Simulation summary

1. α-aluminium oxide, technetium substitutional on aluminum, charge +1, spin 3/2, about C3 symmetry, nucleus: O with 3 Al at 1.86 to 2.01 Å and 1 Tc at 1.96 Å, 1.96 Å from the atom with the most spin, mean of 3 alike: PBEsol on HSE06 geometries (remark: the sign means little, as η is near 1) ¹⁷O quadrupole coupling constant 2.40 MHz
2. TiO2 glass, reaction Ti-O + CH3OH → Ti-OCH3 + H-O of one molecule with one Ti-O bond, scission of a representative 1.96 Å bond, with 6 O around the attacked titanium and 3 Ti around the leaving oxygen, whose other bonds lie 99° and 102° from it: r2SCAN on r2SCAN+rVV10 geometries (remark: barely checked against measurements; a learned potential made the glass; other bonds change too; probably about 0.2 eV too low, to judge by coupled cluster on molecules; the search is unsure in glasses with a metal; includes the molecule's move from another atom, where it may react more easily; the attacked bond doesn't fully break) energy barrier relative to the most stable pre-reaction complex at the bond 3.72 eV
3. LaF3(0001), ligand transfer F* + Al(CH3)2(OCH3) → OCH3* + AlF(CH3)2, which hands OCH3 to a top La atom (originally bonded to 9 F), surface unit cell of 1.33 nm²: r2SCAN+rVV10 (remark: not checked against measurements) adsorption energy E_ads prior to reaction, with negative values for exothermic adsorption -2.30 eV
4. surface step MoO2Br2* + Si* → MoO2Br* + SiBr* on the Mo/Si-terminated (110) surface of tetragonal MoSi2: optB88-vdW//rev-vdW-DF2 (remark: the same calculation in rev-vdW-DF2 missed its lab check) Ea relative to separately adsorbed reactants 0.86 eV
5. Hf0.5Zr0.5O2 in the antipolar Pbca structure, dual-substituted on the cation sublattice with 3.12% Ca and 3.12% W, fully relaxed, single Hf15Zr15CaWO64 SQS: r2SCAN+rVV10 average QTAIM atomic charge of Ca 1.58 e, average QTAIM atomic charge of Hf 2.73 e, average QTAIM atomic charge of Zr 2.69 e, average QTAIM atomic charge of W 3.14 e, average QTAIM atomic charge of O -1.34 e
6. AlI3 on Al/Ir-terminated IrAl(110) with 3.9 preadsorbed Al atoms/nm², 1.02 nm² surface supercell: r2SCAN+rVV10//rev-vdW-DF2 (remark: the same calculation in rev-vdW-DF2 missed its lab check on clean surfaces; it may split as it lands) adsorption energy E_ads (negative = bound) -2.74 eV, ΔΔE_ads vs. clean surface (positive = weaker binding) 0.87 eV
7. 4H-carborundum, magnesium-vacancy pair (Mg_Si–V_Si), Si_k–Si_k site pair, M(q = 0) = 0 μ_B, M(q = -1) = 1 μ_B, with the q = -1 state metastable: HSE06 + one-dimensional multiphonon theory (remark: the same atoms are lower as another defect; the spin is unsure; may be a broken-symmetry spin state; other routes probably dominate; such values missed their lab check badly, and real capture can be far faster) direct MPE electron capture cross section at 300 K (initial charge 0) 4.4e-22 cm², direct MPE electron capture cross section at 150 K (initial charge 0) 4.7e-22 cm², direct MPE electron capture cross section at 450 K (initial charge 0) 6.3e-22 cm², nonradiative electron capture coefficient at 300 K, direct multiphonon emission, for a center initially in charge state 0 8.7e-15 cm³/s, Eσ for electron capture near 300 K, initial charge state q = 0 0.01 eV
8. a shorted capacitor of polar (Pca21) Hf0.5Zr0.5O2 (001) on Ti-ended TiN(111) and under Al(111), 8 cation planes thick, ordered alloy, rock-salt TiN and fcc Al strained to fit the film, abrupt single-domain model, polarization counted from cubic fluorite: PBEsol on r2SCAN+rVV10 geometries (remark: not checked against measurements; the top electrode is strained by up to 6.9%; an electrode reconstructed) average electron barrier of the two contacts, poled up minus poled down 0.49 eV, ΔE (Pup state minus P_down state) -0.36 J m⁻²
9. S on Te's site in free-standing monolayer 2H-WTe2: HSE06 hybrid DFT (remark: not checked against measurements) E_f^0 (α-S and solid Te references) -1.03 eV
10. Rh(CH2CHCH2)(CO) adsorbed on Rh(100): rev-vdW-DF2 intramolecular C–O bond length of the adsorbed species 1.18 angstrom
11. ZnInGaO4 (IGZO) (space group R3m), lead substitutional on zinc, ordered host, 1×10²⁰ defects per cm³ in charge state +2, excluding free-carrier scattering: PBEsol (partly with r2SCAN force constants) + T-matrix and Boltzmann transport (remark: the same calculation in r2SCAN missed its lab check on dopants that give free carriers; the defect's scattering is probably a little low; the real, disordered material conducts heat much less well) phonon thermal conductivity normal to the c-axis at 300 K 17.4 W/(m·K), κph(300 K) along c 12.5 W/(m·K)
12. Re diffusion along the (11-21)[1-100] symmetric tilt grain boundary in hcp Ru: r2SCAN meta-GGA (remark: this method missed its lab check) energy of the segregated solute minus that at its most stable site in bulk Ru -0.05 eV
13. clean Cu(100) surface, N atom (in NH2; bonded to 2 H, and to 2 Cu of the surface; one of 2 alike) of the adsorbed product of the step N2H4 → NH2* + NH2* (N2H4 dissociates at its N-N bond), adsorption density 0.99 nm⁻²: r2SCAN ΔSCF on r2SCAN+rVV10 geometries (remark: not checked against measurements; the product may have lower forms) N 1s CLS (reference: N bonded to 2 H and N in N2H4 gas, adsorbate-free surface WF added) -3.76 eV, N 1s XPS shift, initial-state part (ref. N bonded to 2 H and 1 N in N2H4 gas, Φ of adsorbate-free surface added) 0.24 eV, core-hole relaxation part of the work-function-corrected ΔEB(N 1s) w.r.t. N attached to 2 H and N in gas-phase N2H4 (adsorbate-free surface's φ added) -4.00 eV
14. a-SiO2-coated a-InGaZnO4, O atom (bonded to 2 Si at 1.63 Å with an angle of 131°; 4.9 Å from the defect's centre; 5.5 Å into the amorphous SiO2 from the other interface) at an O vacancy (charge 0; 3.0 Å into the amorphous SiO2 from the interface) in a stack: PBEsol ΔSCF on HSE06 geometries (remark: atoms' shifts narrowly missed their lab check; one small model of the interface; includes this model's interface dipole) core-level shift (CLS) of O 1s from its mean binding energy inside the pristine (defect-free) amorphous InGaZnO4 1.43 eV, ΔE_init(O 1s) relative to the mean binding energy inside defect-free a-InGaZnO4 -0.35 eV, final-state relaxation component of the oxygen 1s photoemission shift from the average line inside the amorphous InGaZnO4 before the defect is introduced 1.78 eV
15. amorphous In-Ga oxide (In:Ga = 3:1), Ga atom (bonded to 6 O at 1.93 to 2.15 Å), defect-free, quenched sample 5: r2SCAN with semicore states (remark: such values missed their lab check; a learned potential made the glass) ⁷¹Ga quadrupolar coupling constant C_Q 10.5 MHz
16. TS1 for aqueous H2O2 oxidation of the Si-Si bond in the silicon cluster SiH(SiH3)2-SiH3, 6 further explicit waters, etchant at 1 mol/L, multistep oxidation; at this point: Si-O forms and 2 H transfers: ωB97M-V/SMD//B3LYP-D4 WBI(Si–Si_leaving) 0.95, IAO charge on the central Si atom -0.02 e, partial charge on the leaving silicon from intrinsic atomic orbital analysis 0.52 e
17. the gas-phase ligand exchange TaI5 + Al(N(CH3)2)3 → Ta(N(CH3)2)I4 + Al(N(CH3)2)2I: transition-state theory with Eckart tunneling on r2SCAN-D4//ωB97X-D3(BJ) (remark: not checked against measurements; in ωB97M-V at 300 °C it's limited by collisions, so only an upper bound; one step's saddle wasn't found in DFT; overstated, as the saddle lies below the reactants) log10 of the high-pressure-limit rate constant (cm³ molecule⁻¹ s⁻¹) at 100 °C -9.8, log10 of the high-pressure-limit rate constant (cm³ molecule⁻¹ s⁻¹) at 200 °C -10.7, log10 of the high-pressure-limit rate constant (cm³ molecule⁻¹ s⁻¹) at 300 °C -11.7, log10 of the high-pressure-limit rate constant (cm³ molecule⁻¹ s⁻¹) at 400 °C -12.3
18. hydrolysis of the Ga–N bond in the GaN cluster model Ga(OH)F(H2O)-NHGa(OH)2(H2O) by H2O in aqueous solution, hydrolyzed in pure water, 3 more waters included explicitly: ωB97M-V/SMD//B3LYP-D4 (remark: this method missed its lab check; the change with temperature is unreliable; the metal has fewer neighbors than in many solids, so may react far more easily than its film; the metal may hold too few waters; ωB97M-V's barriers on metals are below measured ones; forms with a further bridge, which can be much lower, were left out) free energy of activation ΔG_act (80 °C, max. rise from reactants or any prior minimum) 61.7 kJ mol⁻¹, log₁₀(k_TST/s⁻¹) per bond (pure H₂O, 80 °C) 3.7, free energy of activation ΔG_act (160 °C, max. rise from reactants or any prior minimum) 77.5 kJ mol⁻¹, log₁₀(k_TST/s⁻¹) per bond (pure H₂O, 160 °C) 3.6
19. nitrogen on the oxygen site near the interface of a-Al2O3 on a-InGaZn4O7, 0.0 Å from interface 1 in a-Al2O3, coordinated by 2 Al and 2 Zn: r2SCAN meta-GGA (remark: one site in one model; the glass itself may hold the carrier; not converged with the cell's size; the same calculation in HSE06 missed its lab check) Fermi level above the amorphous InGaZn4O7 VBM at which charge states +1 and -1 have equal formation energy 0.68 eV
20. gas-phase protolysis Ir(CH2CHCHCH2)Cp + HCl → Ir(CH2CHCHCH2)Cl + CpH: ωB97X-D3(BJ) d(Ir–Cl) of the new bond in the first product 2.23 angstrom, BO_Mayer(Ir–Cl) of the new bond in product 1 0.97, q_Hirshfeld(Ir) in product 1 0.16 e, H–C internuclear separation for the new bond in the second-listed product 1.11 angstrom, BO_Mayer(H–C) of the new bond in product 2 0.92
21. an N vacancy near the interface of pseudomorphic Al0.5Ga0.5N on GaN(0001), 6.0 Å into the Al0.5Ga0.5N from interface 1, the Ga face, (0001), of GaN against Al0.5Ga0.5N, at a site bonded to 2 Al + 2 Ga: r2SCAN meta-GGA (remark: one site in one model; a metastable level in HSE06; the same calculation in HSE06 missed its lab check) Fermi level position above the GaN VBM where the stable charge state changes between +3 and +2 0.20 eV, Fermi level position above the GaN VBM where the stable charge state changes between +2 and +1 0.07 eV
22. a free-standing (-111) film of 5 cation layers cut from monoclinic (P21/c) HfO2, with 4 × (O replaced by NH) on each face per 44 Å² cell: r2SCAN+rVV10 (remark: not checked against measurements; sensitive to the arrangement of H; the k-mesh can miss a band edge) electron affinity from the bulk CBM, averaged over both surfaces 0.34 eV
23. N on O's site with added H near the interface of amorphous Al2O3 on amorphous InGaZnO4, 6.6 Å into the amorphous InGaZnO4 from interface 2: HISS (remark: one site in one model; the passivant doesn't stay bonded at the defect; includes a wider rearrangement of the stack; an unsure charge correction; its depth differs with its charge; the same calculation in HSE06 missed its lab check) Fermi level above the amorphous InGaZnO4 VBM at which charge states +6 and 0 have equal formation energy 2.39 eV
24. anion-substituted WZ ZnO ([S] = 8.33% of anions), variable-cell relaxation to zero stress, Zn48O44S4 supercell, single-domain state: DFT-LDA (remark: not checked against measurements) piezoelectric tensor element e33 1.26 C/m², piezoelectric tensor element e31 -0.63 C/m², piezoelectric tensor element e15 -0.50 C/m², substrate-clamped piezoelectric coefficient (e31,f) -1.26 C/m²
25. β-Si3N4(10-10) with 4.5 NH2 and 4.5 NH per nm², band of the bend of NH bonded to two Si (5 modes per cell) at the reacting site before the step N-H* + HfCl4 → N-HfCl3* + HCl, 1.3 nm² cell: DFT (PBEsol) (remark: not checked against measurements; rough, from few k-points) infrared intensity per cell, sum of the two in-plane polarizations 1100 km/mol
26. gas-phase ligand-exchange reaction InH2F + SiH4 → InH3 + SiH3F: transition-state theory with Eckart tunneling on r2SCAN-D4//ωB97X-D3(BJ) (remark: not checked against measurements; overstated, as the saddle lies below the reactants) log10 of the high-pressure-limit rate constant (cm³ molecule⁻¹ s⁻¹) at 100 °C -12.9, log10 of the high-pressure-limit rate constant (cm³ molecule⁻¹ s⁻¹) at 200 °C -12.8, log10 of the high-pressure-limit rate constant (cm³ molecule⁻¹ s⁻¹) at 300 °C -12.7, log10 of the high-pressure-limit rate constant (cm³ molecule⁻¹ s⁻¹) at 400 °C -12.6
27. the gas-phase ligand exchange NiCl2 + Si(CH3)3(N(CH3)2) → Ni(N(CH3)2)Cl + SiCl(CH3)3: ωB97M-V//ωB97X-D3(BJ) (remark: not checked against measurements) activation enthalpy at 298 K relative to the separated reactants on the triplet surface 24.7 kJ mol⁻¹
28. Ge(111)-2×2 adatom surface, otherwise clean, reaction CH3* + H* → CH4(g) (recombinative desorption) at an adatom and the nearest rest atom (Ge-CH3 and Sn-H), surface cell area 1.66 nm²: transition-state theory on r2SCAN+rVV10 (remark: this method missed its lab check on barriers) decadic logarithm of the kinetic constant for passing over the barrier, k in s⁻¹, at 300 °C -5.2, decadic logarithm of the kinetic constant for passing over the barrier, k in s⁻¹, at 400 °C -2.4, decadic logarithm of the kinetic constant for passing over the barrier, k in s⁻¹, at 500 °C -0.4
29. V_As defect in the interface region of Al2O3 on In0.5Ga0.5As(110), 0.6 Å into the In0.5Ga0.5As from interface 1, the upper (110) face of In0.5Ga0.5As against Al2O3, at a site bonded to 1 Al + 2 Ga + 1 In: r2SCAN meta-GGA (remark: one site in one model; one charge is only metastable; the same calculation in HSE06 missed its lab check) Fermi level position above the In0.5Ga0.5As VBM where the stable charge state changes between +3 and +2 -0.34 eV, Fermi level position above the In0.5Ga0.5As VBM where the stable charge state changes between +3 and +1 -0.49 eV, Fermi level position above the In0.5Ga0.5As VBM where the stable charge state changes between +2 and +1 -0.63 eV, Fermi level position above the In0.5Ga0.5As VBM where the stable charge state changes between +1 and 0 0.25 eV
30. amorphous SiO2 slab bearing 4.1 OH per square nanometer of surface, band of the antisymmetric Si-O stretch of O bonded to two Si (the higher in wavenumber of 2 such; one mode per cell) at the reacting site after the step O-H* + O-Si(nPr)Cl2* → (O)2Si(nPr)Cl* + HCl (earlier: Si(nPr)Cl3 binds at O-H and loses Cl as HCl), 1.5 nm² supercell: DFT (PBEsol) (remark: not checked against measurements; one small patch, and a learned potential made the glass; the product may have lower forms; rough, from few k-points) infrared intensity per cell, sum of the two in-plane polarizations 48 km/mol
31. additional iridium atom in the amorphous Y2Si2O7 matrix, midgap Fermi level: r2SCAN meta-GGA (remark: not checked against measurements; a learned potential made the glass) most stable charge state 1 e
32. In2O3 (Ia-3) with Se on 2.08% of the O sites (9.5×10²⁰ cm⁻³), periodic array of neutral dopants, at the undoped r2SCAN lattice, no spin-orbit coupling: r2SCAN meta-GGA (remark: not checked against measurements) calculated mean energy of the lowest dopant-induced gap band relative to the valence-band maximum 0.35 eV, calculated onset of the lowest impurity band in the gap relative to E_VBM 0.20 eV, calculated top of the lowest impurity-derived gap band above Ev 0.50 eV, filling fraction of the lowest-lying in-gap impurity band 100 %, percentage of the lowest impurity band in the gap residing on Se 25 %, Se-neighbor fraction of the lowest IB in the gap 9 %